Calculated properties

1. trigonal BiCoSeO6(0001) surface in P-31c, top layer half a plane of Bi, then 3 O, from the bulk band edges: HSE06 VBM depth below vacuum 5.62 eV
2. hexagonal Ba3Rh(CN)3(0001) surface in P6_3/m, top layer Ba3Rh(CN)3, then Ba3Rh(CN)3, from the bulk band edges: HSE06 VBM depth below vacuum 2.47 eV
3. Rb2PtI6 in Fm-3m, (110) surface, ending in 2 I over Rb2PtI2, from the bulk band edges: r2SCAN+rVV10 VBM depth below vacuum 5.99 eV
4. monoclinic Sr2SnSbAs(10-1) surface in P2_1/m, top layer As, then Sr, from the bulk band edges: r2SCAN+rVV10 VBM depth below vacuum 3.65 eV